Simulation summary

formula & space group & system & theory & remark & result \\
\hline
Ni2CuAl4 & Amm2 & (010) surface, 6.9 Å film & LDA & doubtful: it includes the strain energy of another functional's geometry & surface energy per unit area 2.20 J/m2 \\
triclinic indium gallium antimonide (In$_{2}$Ga$_{5}$Sb$_{7}$) & P1, triclinic & neutral Li interstitial, pure-element reservoirs, 28-atom supercell & LAK & doubtful: it includes the strain energy of another functional's geometry & formation energy 0.49 eV \\
(010)-oriented monoclinic Pd-Cu-In compound Pd$_{4}$Cu$_{3}$In$_{2}$ surface & C2/m, monoclinic & 6.0 Å thick layer & HSE06 & - & calculated band gap 0.00 eV \\
orthorhombic zirconium selenide (ZrSe$_{2}$) & Pca2$_{1}$, orthorhombic & (100) slab, 6.7 Å thick layer & rev-vdW-DF2 & doubtful: it includes the strain energy of another functional's geometry & surface energy per unit area 0.90 J/m2 \\
TaNbWMo3 & P21/m & (001) surface, 8.5 Å film & SevenNet-l3i5 (machine-learned potential) & - & surface energy per unit area 3.18 J/m2 \\
Ta2Ru3Co3 & P-4m2 & Nb substituting for Ta (next to 8 Co and 4 Ru), 1 in 8 & r²SCAN & - & unit-cell edge length a 3.762 Å; c 7.445 Å; average distance from the dopant site to its 12 nearest neighbors 2.629 Å; volume change per atom 0.012 % \\
Nb4W3 & - & (0001) film, about 13 Å thick ({111} on the underlying cubic axes), with V for the outermost W & PBEsol & - & calculated band gap 0.00 eV \\
rhombohedral zirconium carbide (Zr$_{3}$C) & R-3m, rhombohedral & (11-20) slab, 9.7 Å thick layer & r²SCAN & - & DOS near E$_{F}$ (about ±0.2 eV) 1.103 states/eV per atom \\
tetragonal ordered CuIn$_{0.5}$Ga$_{0.5}$S$_{2}$ & I-42m, tetragonal & Ag-on-Cu substitution, 12.5% Ag substitution & r²SCAN & - & unit-cell edge length a 5.450 Å; c 10.88 Å; average distance from the dopant site to its 4 nearest neighbors 2.492 Å; volume change per atom 1.839 % \\
tetragonal Mg-Zr-Pt compound Mg$_{2}$ZrPt$_{9}$ & P4/mmm, tetragonal & neutral vacant Mg site, pure-element reservoirs, 24-atom supercell & r2SCAN+SOC & doubtful: it includes the strain energy of another functional's geometry & formation energy 3.42 eV \\
orthorhombic Ti-Mo-Al-Co compound Ti$_{3}$MoAlCo & Amm2, orthorhombic & - & r²SCAN & - & volume per atom 15.2 A^3/atom \\
monoclinic rubidium copper chloride (RbCuCl$_{3}$) & C2/c, monoclinic & neutral vacant Cl site (site 2 of 3), supercell size: 40 atoms & PBEsol & - & maximum host-atom displacement 0.764 Å \\
(010)-oriented monoclinic Sc$_{6}$PAs$_{5}$ surface & C2/m, monoclinic & 11.4 Å thick layer & HSE06 & - & vacuum work function 4.28 eV \\
rhombohedral Ga$_{3}$In$_{4}$As$_{4}$Sb$_{3}$ & R3m, rhombohedral & Te-on-As substitution (next to 4 Ga), 8.33% Te substitution & LDA & - & calculated gap between the highest occupied and lowest unoccupied levels 0.000 eV \\
palladium fluoride (PdF$_{4}$) & - & Pt-on-Pd substitution in a sheet, 1 of 4 replaced & HSE06 & doubtful & calculated largest spacing between adjacent energy levels near the Fermi level 0.843 eV \\
triclinic BaAs$_{2}$Te$_{2}$Se$_{6}$ & P-1, triclinic & neutral vacant Se site (next to 2 As), pure-element reservoirs, 33-atom supercell & mBEEF & doubtful: it includes the strain energy of another functional's geometry & formation energy 0.83 eV \\